[r2SCAN+rVV10] Cs2GeCl4 (013) in Pnma: surface energy = 0.2 J/m2
[r2SCAN+U] Ca7Mn8Si17O48 (010) in P1 (remark: perhaps lowered by a distortion): surface energy = 0.9 J/m2
[r2SCAN] SrCrO4 (001) in I4_1/a, spin-restricted: surface energy = 0.5 J/m2
[r2SCAN] La5Ge3 in P63/mcm, (11-22) surface: surface energy = 0.8 J/m2
[r2SCAN+rVV10] Na2Zr3O2N2 (0001) in P-3m1: surface energy = 0.6 J/m2
[r2SCAN+rVV10] CsOsO4 (121) in Pbcn: surface energy = 0.2 J/m2
[r2SCAN] Ir3CuBe4 (211) in Im-3m: surface energy = 2.8 J/m2
[r2SCAN+U+rVV10] Ni3(HNO3)2(NO3)6 in P21/c, (100) surface: surface energy = 0.1 J/m2
[r2SCAN] Pd5Tl3 in C2/c, (311) surface: surface energy = 1.0 J/m2
[r2SCAN] cubic Laves phase YRh2 (210): surface energy = 2.0 J/m2
[r2SCAN] L12 HfAl3 (221) in Pm-3m: surface energy = 1.4 J/m2
[r2SCAN+rVV10] AgAuTe4 (012) in P2/c: surface energy = 0.5 J/m2
[r2SCAN+rVV10] Pt2ZnAl (101) in P4/mmm: surface energy = 1.8 J/m2
[r2SCAN+rVV10] K4Y5Bi4Se2 in P-3m1, (0001) surface: surface energy = 0.2 J/m2
[r2SCAN] BaAgAl3 (103) in I4mm: surface energy = 0.8 J/m2
[r2SCAN+rVV10] Bi2Se (0001) in P-3m1: surface energy = 0.2 J/m2
[r2SCAN+rVV10] Hf15Ti4C16As4 (0001) in P6_3mc: surface energy = 1.4 J/m2
[r2SCAN] PtZn3 (10-13) in P6_3/mmc: surface energy = 1.1 J/m2
[r2SCAN] CuAl3PN5 (150) in C222_1: surface energy = 2.5 J/m2
[r2SCAN] La5InN4 (10-18) in P6_3/mmc: surface energy = 0.9 J/m2
[r2SCAN] MgCu3 (211) in Pm-3m: surface energy = 1.4 J/m2
[r2SCAN] Ni5Ge3 (010) in C2/c, spin-restricted: surface energy = 1.6 J/m2
[r2SCAN] Cu12Al (111) in Im-3: surface energy = 1.6 J/m2
[r2SCAN] Ti3O3N2 (110) in Cmcm: surface energy = 0.9 J/m2